DFT results

formula & case & functional & remark & result \\
\hline
amorphous Ga-Zn oxide (Ga:Zn = 2:1) & Ga atom (bonded to 4 O; 3.73 Å from the defect) at an O vacancy holding one H (charge +1; as H on metal; the missing O was bonded to 2 Ga and 1 Zn; nearest metals Ga at 1.8 Å, Zn at 2.1 Å, Ga at 2.7 Å, Ga at 3.6 Å and Ga at 3.6 Å) & LAK on r²SCAN geometries & such values missed their lab check; a learned potential made the glass & quadrupole coupling C_Q of ⁷¹Ga 20.4 MHz \\
amorphous form of Ga₂O₃ & Ga atom (bonded to 4 O; 3.59 Å from the defect) at an O vacancy holding two H (charge +2; as one H on metal and a hydroxyl; the missing O was bonded to 3 Ga; nearest metals Ga at 1.7 Å, Ga at 2.1 Å, Ga at 2.9 Å, Ga at 3.3 Å and Ga at 3.4 Å) & r²SCAN & such values missed their lab check; a learned potential made the glass & quadrupole coupling C_Q of ⁷¹Ga -12.0 MHz; field-gradient asymmetry η 0.68 \\
amorphous indium gallium oxide with an atomic In:Ga ratio of 1:5 & Ga atom (neighbours O at 1.90, 1.91 and 1.93 Å; H at 1.54 Å; nearest metal Ga at 2.86 Å; 1.54 Å from the defect) at interstitial H (charge -1; as H on metal; nearest metals Ga at 1.5 Å, Ga at 3.0 Å, Ga at 3.0 Å, Ga at 3.2 Å and Ga at 3.3 Å) & LAK on r²SCAN geometries & such values missed their lab check; a learned potential made the glass; usually not the lowest form at this charge & quadrupole coupling C_Q of ⁷¹Ga 35.1 MHz; field-gradient asymmetry η 0.84 \\
amorphous gallium zinc oxide with an atomic Ga:Zn ratio of 5:1 & Ga atom (with a share of the trapped electrons; neighbours O at 1.86, 1.89 and 1.90 Å; nearest metal Ga at 2.35 Å; 1.77 Å from the defect) at an O vacancy holding one H (charge -1; as H on metal; the missing O was bonded to 3 Ga; nearest metals Ga at 1.8 Å, Ga at 1.8 Å, Ga at 1.9 Å, Zn at 3.6 Å and Ga at 3.6 Å) & LAK on r²SCAN geometries & such values missed their lab check; a learned potential made the glass; metals trap two of the electrons; the sign means little, as η is near 1 & quadrupole coupling C_Q of ⁷¹Ga -26.1 MHz; field-gradient asymmetry η 0.89 \\
amorphous indium gallium oxide with an atomic In:Ga ratio of 1:2 & Ga atom (bonded to 4 O; 3.93 Å from the defect) at interstitial H (charge -1; as a hydroxyl; nearest metals Ga at 2.4 Å, Ga at 2.6 Å, In at 2.6 Å, Ga at 2.7 Å and In at 3.0 Å) & r²SCAN & such values missed their lab check; a learned potential made the glass; metals trap two of the electrons, and in HSE06 such forms are almost never as stable as charge +1 & quadrupole coupling C_Q of ⁷¹Ga 18.9 MHz; field-gradient asymmetry η 0.22 \\
In-Ga-Zn oxide (amorphous, 2:3:1 metal atomic ratio) & Ga atom (bonded to 5 O at 1.88 to 1.98 Å), defect-free, melt-quenched sample 4 & r²SCAN & such values missed their lab check; a learned potential made the glass & quadrupole coupling C_Q of ⁷¹Ga 15.4 MHz; field-gradient asymmetry η 0.57 \\
In-Ga-Zn oxide (amorphous, 1:4:1 metal atomic ratio) & Ga atom (bonded to 4 O; 2.68 Å from the defect) at an O vacancy (charge +2; the missing O was bonded to 2 In and 1 Ga; nearest metals In at 2.3 Å, Ga at 2.7 Å, In at 2.8 Å, Ga at 3.1 Å and Ga at 3.3 Å) & r²SCAN & such values missed their lab check; a learned potential made the glass & quadrupole coupling C_Q of ⁷¹Ga 28.1 MHz; field-gradient asymmetry η 0.74 \\
amorphous indium gallium oxide with an atomic In:Ga ratio of 1:1 & Ga atom (neighbours O at 1.82, 1.91, 1.94 and 2.03 Å; H at 1.62 Å; nearest metal Ga at 2.99 Å; 1.62 Å from the defect) at interstitial H (charge -1; as H on metal; nearest metals Ga at 1.6 Å, In at 2.0 Å, Ga at 2.7 Å, In at 2.7 Å and Ga at 3.3 Å) & LAK on r²SCAN geometries & such values missed their lab check; a learned potential made the glass; usually not the lowest form at this charge & quadrupole coupling C_Q of ⁷¹Ga -10.4 MHz; field-gradient asymmetry η 0.32 \\
amorphous gallium zinc oxide with an atomic Ga:Zn ratio of 1:1 & Ga atom (bonded to 4 O; to 5 O without the defect; 2.40 Å from the defect) at an O vacancy (charge 0; the missing O was bonded to 3 Ga; nearest metals Ga at 1.6 Å, Ga at 1.7 Å, Ga at 2.4 Å, Zn at 3.0 Å and Zn at 3.4 Å) & LAK on r²SCAN geometries & such values missed their lab check; a learned potential made the glass & quadrupole coupling C_Q of ⁷¹Ga 39.1 MHz \\
amorphous indium gallium oxide with an atomic In:Ga ratio of 2:1 & Ga atom (neighbours O at 1.83, 1.88, 1.89 and 1.89 Å; nearest metal Ga at 3.10 Å; 1.94 Å from the defect) at an O vacancy (charge +2; the missing O was bonded to 2 In and 1 Ga; nearest metals Ga at 1.9 Å, In at 2.5 Å, In at 2.8 Å, In at 3.2 Å and In at 3.6 Å) & r²SCAN & such values missed their lab check; a learned potential made the glass; includes a lasting rearrangement of the glass & quadrupole coupling C_Q of ⁷¹Ga 25.2 MHz; field-gradient asymmetry η 0.30 \\
amorphous InGaZnO₄ quenched at 3 K/ps & Ga atom (bonded to 4 O; 3.81 Å from the defect) at an O vacancy (charge +2; the missing O was bonded to 1 In and 1 Ga; nearest metals In at 2.3 Å, Zn at 2.9 Å, Ga at 3.1 Å, In at 3.2 Å and In at 3.3 Å) & LAK on r²SCAN geometries & such values missed their lab check; a learned potential made the glass; includes a lasting rearrangement of the glass; the sign means little, as η is near 1 & quadrupole coupling C_Q of ⁷¹Ga 13.6 MHz \\
amorphous gallium zinc oxide with an atomic Ga:Zn ratio of 1:2 & Ga atom (bonded to 5 O; 3.90 Å from the defect) at an O vacancy holding one H (charge +1; as H on metal; the missing O was bonded to 2 Ga and 1 Zn; nearest metals Zn at 1.9 Å, Ga at 2.0 Å, Ga at 2.4 Å, Zn at 3.2 Å and Ga at 3.3 Å) & r²SCAN & such values missed their lab check; a learned potential made the glass & quadrupole coupling C_Q of ⁷¹Ga -20.0 MHz; field-gradient asymmetry η 0.49 \\
In-Ga-Zn oxide (amorphous, 3:1:1 metal atomic ratio) & Ga atom (bonded to 5 O at 1.89 to 2.17 Å), defect-free, melt-quenched sample 6 & HSE06 on r²SCAN geometries & such values missed their lab check; a learned potential made the glass & quadrupole coupling C_Q of ⁷¹Ga 16.1 MHz \\
In-Ga-Zn oxide (amorphous, 2:1:3 metal atomic ratio) & Ga atom (bonded to 5 O; 3.77 Å from the defect) at interstitial H (charge -1; as a hydroxyl; nearest metals Zn at 2.5 Å, Zn at 2.5 Å, In at 2.7 Å, Ga at 2.7 Å and Zn at 3.2 Å) & r²SCAN & such values missed their lab check; a learned potential made the glass; it may ionize in a larger cell; metals trap two of the electrons, and in HSE06 such forms are almost never as stable as charge +1 & quadrupole coupling C_Q of ⁷¹Ga 6.3 MHz; field-gradient asymmetry η 0.65 \\